Calculated properties

Q: What does SG4 give for orthorhombic Sc3Sb2Se (Immm)?
A: The N(E) within ~0.2 eV of EF is 0.369 states/eV per atom.

Q: What does PBEsol give for TaRu5Al4 (P4/mmm)?
A: The N(E) within ~0.2 eV of EF is 0.598 states/eV per atom.

Task: estimate the r²SCAN+D3(BJ) result for Sn3S2Se2Te2 (P3m1) (on the lattice of Pt3S2Se2Te2).
Answer: N(E) within ~0.2 eV of EF 0.236 states/eV per atom

Q: What does PBEsol give for Ni3Cu2Zn3 (Immm) (-1.5% biaxial strain in the (001) plane)?
A: The N(E) within ~0.2 eV of EF is 0.359 states/eV per atom, the total energy per atom referenced to zero strain is 6.079 meV atom⁻¹ and the half-trace of the in-plane stress tensor (compression negative) is -5.699 GPa.